| Crystal | Symmetry | Case | Method | Remark | Result |
|---|---|---|---|---|---|
| α-cristobalite SiO2(101) with 4.9 single silanols per nm² | - | O atom (in Cl3H2HfO3Zr; bonded to H, Hf and Zr) of the adsorbed product of the step Hf-O-H* + ZrCl4 → Hf-O-ZrCl3* + HCl (earlier: HfCl4 binds at O-H and loses Cl as HCl, then H2O replaces the grafted group's Cl with OH, releasing HCl (three times)), coverage 0.61 per nm² | PBEsol ΔSCF on r²SCAN+rVV10 geometries | not checked against measurements; the product may have lower forms | O 1s XPS peak shift in binding energy, referenced to O with 2 bonded H neighbours in H2O vapour -1.45 eV |
| amorphous HfO2 sandwiched between W(110) electrodes with 6.2 additional O atoms/nm² | - | O atom (bonded to 3 Hf at 2.02 to 2.07 Å; 4.0 Å into the amorphous HfO2 from the electrode's outer plane) in a stack | r²SCAN ΔSCF | atoms' shifts narrowly missed their lab check; one small model of the interface; the stack has a lower, rebuilt form; the shift's zero is unsure by a few tenths of an eV | O 1s binding energy shift relative to the average in amorphous HfO2 at 3 to 5.5 Å from the metal 0.10 eV |
| a-Al2O3/a-In3GaZn2O8 stack | - | O atom (bonded to 1 Ga at 1.88 Å, 2 Zn at 1.95 to 2.05 Å and 1 In at 2.31 Å; 5.3 Å from the defect's centre; 6.9 Å into the amorphous In3GaZn2O8 from the interface) at an O vacancy with added 2 F (charge 0; 6.6 Å into the amorphous In3GaZn2O8 from the interface) in a stack | r²SCAN ΔSCF on HSE06 geometries | atoms' shifts narrowly missed their lab check; one small model of the interface; includes a wider rearrangement of the stack | ΔEB(O 1s) referenced to the average line position inside the a-In3GaZn2O8 layer without the defect 1.15 eV |
| a-HfO2 on monolayer WSe2 | - | O atom (bonded to 4 Hf at 2.05 to 2.82 Å; 6.6 Å into the amorphous HfO2 from the interface) in a stack | HSE06 ΔSCF on HSE06+D3(BJ) geometries | atoms' shifts narrowly missed their lab check; one small model of the interface | O 1s core-level shift with respect to the mean binding energy in the a-HfO2 interior 0.06 eV |
| bare Ir(111) | - | O atom (in C4CrO4; bonded to C; O-C 1.15 Å; one of 3 alike) of reacted Cr(CO)6 (split into C4CrO4 (on Ir) and 2 × CO (on Ir)), coverage 0.98 per nm² | r²SCAN ΔSCF on r²SCAN+rVV10 geometries | not checked against measurements; other products may be lower | O 1s CLS vs. C-bonded O in gas-phase Cr(CO)6 (WF of the adsorbate-free surface added) -2.63 eV; initial-state component of the O 1s binding energy shift with respect to O bound to C in gaseous Cr(CO)6, vacuum-referenced by adding the adsorbate-free surface's work function -0.19 eV; O 1s final-state shift (screening part only) vs. C-bonded O in Cr(CO)6(g), after adding the adsorbate-free surface work function -2.44 eV |
| non-crystalline In-Ga oxide of metal composition In:Ga = 1:1 | - | O atom (neighbours In at 2.14 Å (which has 6 O), In at 2.17 Å (6 O), In at 2.21 Å (5 O), In at 2.22 Å (5 O); 3.46 Å from the defect) at an O vacancy holding one H (charge +1; as H on metal; the missing O was bonded to 4 In; nearest metals In at 2.2 Å, In at 2.3 Å, In at 2.4 Å, In at 2.5 Å and In at 3.7 Å) | LAK ΔSCF on r²SCAN geometries | not checked against measurements; a learned potential made the glass; without the cell's charged background, about 0.2 eV higher per unit of positive charge | O 1s BE shift vs. mean O BE of the defect-free film 0.16 eV |
| 4H-SiC | P63mc | interstitial H next to interstitial O, 4H polytype, charge +1, on the C site with 4 Si at 1.88 to 1.90 Å, atom: O with 1 C at 1.42 Å and 2 Si at 1.75 Å, part of the defect | PBEsol ΔSCF on r²SCAN geometries | such values missed their lab check | ΔEB(O 1s) relative to O_C (q = +2) -0.07 eV |
| wurtzite ZnO | P63mc | Si on Zn's site next to a vacancy of Zn, charge 0, atom: O with 3 Zn at 1.88 to 1.89 Å, 2.1 Å from the defect | HSE06 ΔSCF on r²SCAN geometries | such values missed their lab check | O 1s core-level binding energy shift from the defect-free crystal -1.33 eV |
| hydroxylated hexagonal La2O3(0001), with 10.0 OH per nm² | - | surface O atom (bonded to 4 La; 2.4 Å below the surface's top heavy atom; one of 5 alike) | PBEsol ΔSCF on r²SCAN+rVV10 geometries | its lab check passed, but had no case like this; one of several forms of this termination; the surface is metastable, as it has a lower form; the substrate's O line converged slowly; a little less sure, as it converged slowly | O 1s core-level shift with respect to the substrate line 0.08 eV |
| amorphous mixed oxide of indium, gallium and zinc in the atomic proportions 4:2:3 | - | O atom (neighbours Zn at 1.93 Å (which has 4 O), Zn at 1.99 Å (4 O), Zn at 2.00 Å (4 O), In at 2.14 Å (5 O); 2.71 Å from the defect) at interstitial H (charge -1; as H on metal; nearest metals Zn at 1.8 Å, In at 1.9 Å, Zn at 3.0 Å, Zn at 3.1 Å and In at 3.2 Å) | HSE06 ΔSCF on r²SCAN geometries | not checked against measurements; a learned potential made the glass; usually not the lowest form at this charge; without the cell's charged background, about 0.2 eV higher per unit of positive charge | O 1s BE shift vs. mean O BE of the defect-free film -0.07 eV |
| InGaZnO4 in a low-density amorphous state at 5.53 g/cm³ | - | O atom (of a hydroxyl; neighbours Ga at 1.94 Å (which has 5 O), In at 2.22 Å (6 O), In at 2.53 Å (6 O); H at 0.999 Å; 1.0 Å from the defect) at interstitial H (charge -1; as a hydroxyl; nearest metals In at 2.5 Å, Ga at 2.6 Å, In at 2.8 Å, In at 2.8 Å and Zn at 2.9 Å) | HSE06 ΔSCF on r²SCAN geometries | a learned potential made the glass; it may ionize in a larger cell; metals trap two of the electrons, and in HSE06 such forms are almost never as stable as charge +1; without the cell's charged background, about 0.2 eV higher per unit of positive charge | O 1s BE shift vs. mean O BE of the defect-free film 1.48 eV |
| a-HfO2/a-In2O3 stack | - | O atom (bonded to 3 In at 2.06 to 2.13 Å; 3.1 Å from the defect's centre; 2.8 Å into the amorphous In2O3 from the interface) at an O vacancy with added NH (charge 0; 1.0 Å into the amorphous In2O3 from the interface) in a stack | HSE06 ΔSCF | atoms' shifts narrowly missed their lab check; one small model of the interface | O 1s BE shift vs. the same atom without the defect 0.04 eV |
| CoSi2(111) (bare, Si-Co-Si termination) | - | O atom (bonded to N, and to Si of the surface) of intact adsorbed Co(CO)3(NO), coverage 0.91 per nm² | r²SCAN ΔSCF on r²SCAN+rVV10 geometries | not checked against measurements; at best metastable, as a reacted form is lower | O 1s CLS vs. N-bonded O in gas-phase Co(CO)3(NO) (WF of the adsorbate-free surface added) -4.04 eV; initial-state component of the O 1s binding energy shift with respect to O bound to N in gaseous Co(CO)3(NO), vacuum-referenced by adding the adsorbate-free surface's work function -1.69 eV; O 1s final-state shift (screening part only) vs. N-bonded O in Co(CO)3(NO)(g), after adding the adsorbate-free surface work function -2.35 eV |
| bare Cu(111) slab | - | O atom (bonded to Ru, and to 3 Cu of the surface; one of 3 alike) of intact adsorbed RuO4, coverage 1.14 per nm² | PBEsol ΔSCF on r²SCAN+rVV10 geometries | not checked against measurements | O 1s CLS vs. Ru-bonded O in gas-phase RuO4 (WF of the adsorbate-free surface added) -4.46 eV |
| amorphous mixed oxide of indium, gallium and zinc in the atomic proportions 10:1:1 | - | O atom (neighbours In at 2.02 Å (which has 5 O), In at 2.04 Å (5 O), In at 2.15 Å (4 O); 3.19 Å from the defect) at an O vacancy (charge 0; the missing O was bonded to 2 In and 1 Ga; nearest metals In at 1.7 Å, In at 1.8 Å, Ga at 2.2 Å, In at 3.6 Å and Zn at 3.8 Å) | r²SCAN ΔSCF | not checked against measurements; a learned potential made the glass; it may ionize in a larger cell | O 1s BE shift vs. mean O BE of the defect-free film -0.50 eV |
| H-terminated Si0.5Ge0.5(100)-(2×1) (one H per dimer atom) | - | O atom (in C5H3F6O2; bonded to H and C; donating an H bond to O) of reacted hexafluoroacetylacetone (enol) (turned into C5H3F6O2 (with H from the slab, on Si)), coverage 0.82 per nm² | HSE06 ΔSCF on r²SCAN+rVV10 geometries | not checked against measurements; one random arrangement of the alloy; other products may be lower | core-level O 1s binding-energy shift (relative to O bonded to H and C in gaseous Hhfac) -2.31 eV |